According to r2SCAN meta-GGA, rhombohedral Y2Co17 has a theoretical band gap E_g of 0.0 eV. Experimentally, Y2Co17 (R-3m) has a band gap of 0 eV (Th2Zn17 type, metallic, no gap).
At the r2SCAN+U level, Sr2CrO4Cl (space group Pbcm, #57) (remark: the magnetic order is undecided) shows a largest site-resolved magnetic moment of 0.77 μ_B, a J_s of 0.08 T and an energy gain of the FM state over the most stable alternative spin configuration of 0.0 meV per magnetic atom.
According to GGA-PBE, α-magnesium sulfate has a G-modulus of 46 GPa and a Young's modulus of 113 GPa.
At the r2SCAN meta-GGA level, Cs2MgBr4 (space group P21/m, #11) shows a formation energy of -1.9 eV per atom.
According to r2SCAN meta-GGA, RbSrBi (space group P-6m2, #187) has a net spin moment of 0.0 μB/atom.
According to r2SCAN meta-GGA, Pt3Sn7Bi2 (space group P3m1, #156) has a density of 10.05 g/cc, an energy relative to competing phases of 49 meV atom⁻¹, an atomization energy per atom of 3.98 eV per atom and a total DOS at the Fermi energy of 0.46 per eV per atom.
According to DFT (HSE06), lenaite (silver iron sulfide) has an E_g (HSE06 starting point for G₀W₀) of 1.87 eV.
At the HSE06 hybrid DFT level, SrHfF6 (space group Fm-3m) shows a net spin moment of 0.0 μB/atom.
At the HSE06 hybrid DFT level, lithium tungstate(IV) shows a theoretical band gap E_g of 5.3 eV. Measurements on Li2WO4 (R-3) find an optical gap of 4.1 eV (direct allowed Tauc fit, UV-Vis Kubelka-Munk Tauc plot).
At the GGA-PBE level, LaFeNi4 (space group Cmmm, #65) shows a net spin moment of 0.7 μB/atom.
At the r2SCAN+U level, Fe7O9F3 (space group R3) shows a density of 4.89 g/cc and an energy relative to competing phases of 63 meV atom⁻¹.
At the r2SCAN+rVV10 level, Ta4SiSb2I2 (space group C2/m) shows a formation energy of -0.2 eV per atom.
According to r2SCAN meta-GGA, Zr3Ir3PbBi2 (space group Imm2, #44) has a net spin moment of 0.0 μB/atom.
According to r2SCAN meta-GGA, Cs6AuBiF2 (space group Fm-3m) has a compression modulus of 15 GPa.
According to HSE06 hybrid DFT, chromium(II) fluoride (space group P21/c, #14) has a theoretical minimum direct band gap of 4.02 eV and a density of 3.72 g/cc. When CrF2 (P21/c) is measured, the density is 3.79 g/cm³ (298 K).
According to r2SCAN meta-GGA, calcium carbide (space group Cmcm, #63) has a net spin moment of 0.0 μB/atom.